Simulation summary

Within RPBE+D3, trigonal Mg<sub>3</sub>ZnCd<sub>2</sub>Te<sub>6</sub> in P31m (remark: doubtful: it includes the strain energy of another functional's geometry) is found to have an enthalpy of formation of -0.61 eV atom⁻¹.
Within DFT (PBEsol), orthorhombic ordered Al<sub>0.25</sub>Sc<sub>0.5</sub>In<sub>0.125</sub>Ga<sub>0.125</sub>N in Cmmm is found to have an enthalpy of formation of -1.28 eV atom⁻¹.
In3P2As in I4/mmm was studied in DFT (PBEsol), where its enthalpy of formation equals -0.04 eV atom⁻¹.
A two-dimensional crystal of rhombohedral PbSi<sub>4</sub>C<sub>4</sub>Sn in R3m (layer number N = 1) was studied in rev-vdW-DF2, where its enthalpy of formation equals -0.04 eV atom⁻¹.
Within SevenNet-0 (machine-learned potential), tetragonal WNi<sub>4</sub> in I4/m is found to have an enthalpy of formation of -0.17 eV atom⁻¹.
Within PBE+D3(BJ), VSnS4 in P2/m is found to have an enthalpy of formation of -0.64 eV atom⁻¹.
Within PET-OMat-S (machine-learned potential), trigonal MgGeN<sub>2</sub> in P3m1 is found to have an enthalpy of formation of -0.43 eV atom⁻¹.
Within DFT (PBEsol), ScGaIn2O6 in R3 (remark: doubtful: it includes the strain energy of another functional's geometry) is found to have an enthalpy of formation of -2.10 eV atom⁻¹.
Within DFT (PBE), tetragonal Co<sub>2</sub>AgCu in P4mm is found to have an enthalpy of formation of 0.20 eV atom⁻¹.
Within MACE-MPA-0+D3(BJ) (machine-learned potential), orthorhombic ordered Hg<sub>0.5</sub>Cd<sub>0.5</sub>Se<sub>0.5</sub>Te<sub>0.125</sub>S<sub>0.375</sub> in Imm2 is found to have an enthalpy of formation of -0.37 eV atom⁻¹.
Within DFT (PBEsol), tetragonal ordered Ge<sub>2.5</sub>Si<sub>0.5</sub>N<sub>4</sub> in I-4 is found to have an enthalpy of formation of -0.31 eV atom⁻¹.
orthorhombic TiVGeSi<sub>3</sub> in C222 was studied in DFT (PBE) (remark: doubtful: it includes the strain energy of another functional's geometry), where its enthalpy of formation equals -0.42 eV atom⁻¹.